Calculated properties

GGA-PBE predicts that tetragonal ordered AlAs0.5P0.5 [P4/mmm] (1 + 1 superlattice) has an energy of formation of -0.3 eV/atom.